According to WC, AuPdCa2 (P2_1/m, no. 11) (remark: doubtful: it includes the strain energy of another functional's geometry) has a formation energy of -0.74 eV/atom. At the TPSS level, AlB2-type TiB2 shows a density of states within about 0.4 eV of the Fermi level of 0.139 states/eV per atom. According to hybrid DFT (HSE06), the (11-20) surface of Pt2Te (P63/mmc) (7.8 Å film) (remark: doubtful: it includes the strain energy of another functional's geometry) has a surface energy of 1.11 J/m2. At the r2SCAN+rVV10 level, substitutional Ta on the Hf site (TaHf) in HfTe3 (P2_1/m, no. 11) (substituted fraction x = 1/8) shows a density of states within about 0.4 eV of the Fermi level of 0.258 states/eV per atom. At the DFT (r2SCAN) level, a neutral N vacancy defect (VN) (site 2 of 6) in ordered Ga3.5Al0.5N3P (Cm, no. 8) (supercell size: 32 atoms, reference: pure elements) shows a formation energy of 4.37 eV. At the BEEF-vdW level, Ni3Mn2 (C2/m, no. 12) shows a net magnetic moment of 0.04 μB/atom. At the DFT (r2SCAN) level, a neutral Ir vacancy defect (VIr) (13-fold site) in Ir3Ge (I4/mcm, no. 140) (32 atoms/cell) shows a density of states within about 0.4 eV of the Fermi level of 0.652 states/eV per atom. At the DFT (PBEsol) level, substitutional Hf on the Ti site (HfTi) in AlCr2Ti2C3 (P6_3/mmc, no. 194) (8.33% Hf-doped) shows a lattice constant a of 2.946 Å, a lattice constant c of 22.59 Å, a mean distance from the doped site to its 6 nearest neighbours of 2.195 Å and a change in volume per atom of 1.169 %. At the vdW-DF-cx level, the (001) facet of CrBr2 (P4_2/mnm, no. 136) (5.6 Å thick) shows a largest spin moment on one atom of 4.258 μB. According to DFT (r2SCAN), Fe substituting for Co in Ta4RhCo (P4/mcc) (1 in 4) has a density of states within about 0.4 eV of the Fermi level of 0.828 states/eV per atom. According to DFT-LDA, the (110) facet of Ni8Co4Fe (C2/m, no. 12) (9.5 Å thick) has a density of states within about 0.2 eV of the Fermi level of 1.298 states/eV per atom, a spin polarisation near the Fermi level of -75.46 % and a largest spin moment on one atom of 2.674 μB. At the DFT (r2SCAN) level, the (100) surface of Hf2IrCo2 (P4/mbm) (9.9 Å film) shows a spin polarisation near the Fermi level of 2.78 % and a largest spin moment on one atom of 2.047 μB.